Simulation summary

Ba8Rh3Ag in R-3m; r2SCAN+rVV10; theoretical monolayer bandgap E$_{g}$: 0.00 eV
BTe in R-3m; r2SCAN+rVV10; theoretical monolayer bandgap E$_{g}$: 2.08 eV; theoretical smallest direct gap of the isolated layer: 2.97 eV; theoretical SOC-included band gap E$_{g}$ of the monolayer: 1.81 eV
Ni(IO$_{3}$)$_{2}$·2H$_{2}$O in #61; HSE06 hybrid DFT; theoretical monolayer bandgap E$_{g}$: 4.76 eV
Mn5O9F in P1; HSE06 hybrid DFT; theoretical monolayer bandgap E$_{g}$: 2.42 eV
InPo in #160; HSE06 hybrid DFT; theoretical monolayer bandgap E$_{g}$: 1.65 eV
KH$_{2}$At in #11; r2SCAN+rVV10 (remark: The exfoliation energy lies outside the usual range, so it may be wrong); theoretical monolayer bandgap E$_{g}$: 4.23 eV; theoretical SOC-included band gap E$_{g}$ of the monolayer: 3.43 eV
Ac$_{2}$GeAt$_{2}$ in #166; HSE06 hybrid DFT; theoretical monolayer bandgap E$_{g}$: 0.88 eV
ScNbS$_{4}$ in #12; r2SCAN+rVV10; theoretical monolayer bandgap E$_{g}$: 0.18 eV
YSnOS$_{2}$ in #129; r2SCAN+rVV10; theoretical monolayer bandgap E$_{g}$: 0.00 eV
UZr$_{2}$S$_{6}$ in #162; r2SCAN+rVV10; theoretical monolayer bandgap E$_{g}$: 0.32 eV; theoretical smallest direct gap of the isolated layer: 0.33 eV; theoretical SOC-included band gap E$_{g}$ of the monolayer: 0.29 eV
InCl$_{3}$ in #12; HSE06 hybrid DFT; theoretical monolayer bandgap E$_{g}$: 5.40 eV
LuHI$_{2}$ in #194; HSE06 hybrid DFT; theoretical monolayer bandgap E$_{g}$: 4.29 eV
Hf$_{3}$ZrS$_{8}$ in #166; HSE06 hybrid DFT; theoretical monolayer bandgap E$_{g}$: 2.06 eV
PtTiSe4 in P2/m; HSE06 hybrid DFT; theoretical monolayer bandgap E$_{g}$: 0.58 eV
MnTa2F12 in P-1; r2SCAN+U+rVV10; theoretical monolayer bandgap E$_{g}$: 4.38 eV; theoretical smallest vertical gap between same-spin bands of the free-standing layer: 4.42 eV; theoretical SOC-included band gap E$_{g}$ of the monolayer: 4.25 eV
SrEuI$_{2}$F$_{2}$ in #99; HSE06 hybrid DFT; theoretical monolayer bandgap E$_{g}$: 3.69 eV
Li2Sn(BO3)2 in P-3; r2SCAN+rVV10; theoretical monolayer bandgap E$_{g}$: 4.84 eV; theoretical smallest direct gap of the isolated layer: 5.17 eV; theoretical SOC-included band gap E$_{g}$ of the monolayer: 4.84 eV
PtTi2Se6 in C2/m; HSE06 hybrid DFT; theoretical monolayer bandgap E$_{g}$: 0.43 eV
ZnVCl4 in P2/m; HSE06 hybrid DFT; theoretical monolayer bandgap E$_{g}$: 4.04 eV
Bi2Te3 in Pnma; HSE06 hybrid DFT; theoretical monolayer bandgap E$_{g}$: 1.55 eV
AgPaCl$_{6}$ in #12; HSE06 hybrid DFT; theoretical monolayer bandgap E$_{g}$: 3.08 eV
AgAuCl$_{4}$ in #15; r2SCAN+rVV10; theoretical monolayer bandgap E$_{g}$: 1.09 eV; theoretical SOC-included band gap E$_{g}$ of the monolayer: 1.11 eV
C$_{7}$H$_{5}$KOS in #15; HSE06 hybrid DFT; theoretical monolayer bandgap E$_{g}$: 3.53 eV
CoFeBrCl$_{4}$ in #12; HSE06 hybrid DFT; theoretical monolayer bandgap E$_{g}$: 2.31 eV